cubic In₂O₃, indium vacancy, +1 charge state, total spin 1, In site with 6 bonds to O averaging 2.19 Å, approximate point group C1 | PBEsol on HSE06 geometries (remark: a lower, rearranged state exists; the state is in doubt) | net spin on all the In atoms: -0.02 electrons | net spin on all the O atoms: 2.02 electrons